First-principles data

formula  symmetry  case  functional  remark  magnetic moment [μB per atom]
trigonal Co$_{3}$FeNi$_{8}$(10$\bar{1}$0) slab  #162  slab thickness = 7.4 Å  DFT-HSE06  doubtful: the cells may be in different spin or electronic states, so their differences needn't come from the stated change  1.4
monoclinic Ba$_{3}$Cu$_{2}$O$_{14}$Si$_{4}$Sr  #8  -  DFT-HSE06  -  0.1
Fe5Co3PtNi  P4mm  (110) surface, 3.8 Å film  DFT-r2SCAN  -  2.2
monoclinic FeMn$_{4}$Ni$_{5}$  #10  -  DFT-PBEsol  -  0.5
tetragonal Al$_{4}$Ni$_{3}$Ti(100) slab  #139  slab thickness = 9.7 Å  r²SCAN+rVV10  -  0.2
monoclinic Cs$_{4}$O$_{4}$Rh  #12  -  DFT-HSE06  -  0.3
tetragonal Fe$_{5}$MnPt$_{4}$  #83  -  DFT-r2SCAN  -  2.0
Ti3In  Fm-3m  -  DFT-PBEsol  -  0.4